[HSE06 + SOC] IrTaO4 (I41md), holes: Seebeck coefficient α for a doping density of 1e+18/cm³ at 900 K = 763 uV/K, Seebeck coefficient α for a doping density of 1e+19/cm³ at 900 K = 565 uV/K, Seebeck coefficient α for a doping density of 1e+20/cm³ at 900 K = 367 uV/K, Seebeck coefficient α for a doping density of 1e+21/cm³ at 900 K = 179 uV/K
[DFT (r2SCAN)] CaGe (Cmcm): mean vibrational wavenumber of the Ca sublattice = 167 1/cm, mean vibrational wavenumber of the Ge sublattice = 139 1/cm